Calculated properties

tetragonal SnTiLaO$_6$ (I$\bar{4}$)
functional: LDA
remark: doubtful: the cell and its end members may not have kept one structure
enthalpy of mixing ΔH$_{mix}$ from the I$\bar{4}$2m end members LaTi$_2$O$_6$ and LaSn$_2$O$_6$: 1.782 meV per atom

RhPtNi2 (I-4m2), (100) surface, 5.5 Å film
functional: r2SCAN
vacuum work function: 4.97 eV

rhombohedral Ni$_5$PdCo$_2$ (R3m)
functional: EAM (force field)
bulk modulus B: 174 GPa

monoclinic ordered Ga$_{0.5}$Al$_{0.5}$As$_{0.125}$Sb$_{0.875}$ (Cm), $\mathrm{Sn_{Al}}$ (site 4 of 4), substituted fraction x = 1/12
functional: PET-OMat-S (machine-learned potential)
substitutional energy: 0.66 eV

orthorhombic HgNaPO$_4$ (Cmcm), $\mathrm{F_{O}}$ (site 2 of 2), substituted fraction x = 1/16
functional: r2SCAN
lattice parameter a: 5.844 angstrom
length of lattice vector b: 9.417 angstrom
unit-cell parameter c: 6.618 angstrom
average nearest-neighbor distance at the doped site: 1.632 angstrom
relative change in mean atomic volume: 2.391 %

monoclinic ordered MoSe$_{1.25}$Te$_{0.75}$ (Pm), $\mathrm{S_{Te}}$ (site 2 of 3), substituted fraction x = 1/6
functional: HSEsol
calculated largest gap near E$_F$: 1.192 eV
calculated ε(lowest unoccupied) − ε(highest occupied): 1.192 eV

InAlSe2 (R3m)
functional: PBEsol
remark: without LO-TO splitting
maximum zone-center phonon frequency (no LO-TO splitting): 342 1/cm

orthorhombic AuFrSe (100) (Cmcm), t$_{film}$ = 10.9 Å
functional: r2SCAN
IP: 4.09 eV

cubic Cs$_2$PoI$_6$ (111) (Fm$\bar{3}$m), t$_{film}$ = 13.5 Å
functional: r2SCAN
IP: 6.07 eV

cubic Sr$_3$SbBr$_3$ (Pm$\bar{3}$m), neutral $\mathrm{v_{Sr}}$, 28 atoms per supercell
functional: HSE06
calculated largest gap near E$_F$: 2.215 eV

monoclinic ZnCu$_2$SiO$_4$ (C2/m)
functional: HSE06
calculated largest gap near E$_F$: 2.668 eV
calculated ε(lowest unoccupied) − ε(highest occupied): 2.668 eV

monoclinic GaAuLa$_6$ (C2/m), $\mathrm{In_{Ga}}$, substituted fraction x = 1/4
functional: r2SCAN
remark: doubtful: the cells may differ in a second way, such as a distortion that only some of them made, so their differences needn't come from the stated change
lattice parameter a: 7.691 angstrom
length of lattice vector b: 7.747 angstrom
unit-cell parameter c: 9.386 angstrom
relative change in mean atomic volume: 2.988 %

hexagonal Nb$_2$Zr$_3$Ge$_3$ (P6$_3$/mcm), neutral $\mathrm{v_{Nb}}$, 32 atoms per supercell
functional: optB88-vdW
mean density of states in a window of roughly ±0.4 eV centred on E$_F$: 0.572 states/eV per atom

Mo$_2$TaC, slab cut parallel to the (11$\bar{2}$0) plane, ca. 8 Å thick, in the ordered crystal's own setting
functional: r2SCAN
calculated energy band gap: 0.00 eV

monoclinic GaAl$_3$InBP$_6$ (Cm)
functional: r2SCAN-L
calculated energy band gap: 0.92 eV

monoclinic VW$_2$MoSe$_5$Te$_3$ (Pm)
functional: r2SCAN-L
mean density of states in a window of roughly ±0.4 eV centred on E$_F$: 0.415 states/eV per atom

orthorhombic MoV$_3$ (100) (Immm), t$_{film}$ = 9.0 Å
functional: SOGGA
mean density of states in a window of roughly ±0.2 eV centred on E$_F$: 1.476 states/eV per atom

Y2Au2Bi (P4/mbm), (100) surface, 11.8 Å film
functional: rev-vdW-DF2
remark: doubtful: it includes the strain energy of another functional's geometry
surface energy γ: 1.20 J/m²

Ba4Rh2AuZn (P-6m2), neutral Zn vacancy, 32-atom cell
functional: HSE06
mean density of states in a window of roughly ±0.4 eV centred on E$_F$: 0.583 states/eV per atom

Ba3FeTa2O9 (P-3m1), neutral Fe-on-Ta antisite, 30-atom cell, from the pure elements
functional: r2SCAN
remark: doubtful: the reference from which the result counts may be unsound
formation energy: 4.78 eV

orthorhombic SnBaO$_3$ (Imma), $\mathrm{In_{Sn}}$, substituted fraction x = 1/6
functional: PBEsol
substitutional energy: 2.21 eV

monoclinic KHO (P2$_1$/c)
functional: LDA
remark: doubtful: it includes the strain energy of another functional's geometry
heat of formation: -1.59 eV per atom
observed: KHO (P21/m): formation enthalpy = -425 kJ/mol, or -1.47 eV/atom (298 K)

orthorhombic PtFeSr$_4$O$_8$ (Cmmm)
functional: r2SCAN-L
mean density of states in a window of roughly ±0.4 eV centred on E$_F$: 0.239 states/eV per atom
degree of spin polarisation around E$_F$: 0.30 %
maximum site-projected spin moment: 3.065 μB

monoclinic Ag$_3$Pt (010) (C2/m), t$_{film}$ = 7.1 Å
functional: BEEF-vdW
vacuum work function: 4.60 eV